DFT results

With PBEsol with a finer k-mesh on r²SCAN+rVV10 geometries, we obtain for a shorted capacitor of wurtzite Al0.67Sc0.33N (0001) between Mo(110) electrodes (8 cation planes thick, ordered alloy with zigzag chains of the rarer cation, bcc Mo strained to fit the film, abrupt single-domain model, with 1/3 N removed for each outermost cation at its top interface, polarized away from the top interface) (remark: the same calculation in HSE06 missed its lab check) an EC − EF at the interface that the polarisation points away from of 0.62 eV, an electron injection barrier at the electrode to which the polarization points of 1.20 eV, a p-type Schottky barrier with polarisation pointing away from the interface of 2.23 eV and a Φp (P pointing toward the interface) of 1.65 eV.
Calculations on the TiN/o-Hf0.5Zr0.5O2/TiN stack in short circuit ((001)-oriented Pca2_1 film, N-terminated (111) electrodes) (8 cation planes thick, ordered alloy, rock-salt TiN strained to fit the film, abrupt single-domain model, polarization counted from cubic fluorite, with 1 O added for each outermost cation at its top interface, polarized away from the top interface) with LDA on r²SCAN+rVV10 geometries (remark: the same calculation in HSE06 missed its lab check; an electrode reconstructed; sensitive to spin) yield an EC − EF at the interface that the polarisation points away from of 3.34 eV, an electron injection barrier at the electrode to which the polarization points of 3.89 eV, a p-type Schottky barrier with polarisation pointing away from the interface of 0.67 eV and a Φp (P pointing toward the interface) of 0.12 eV.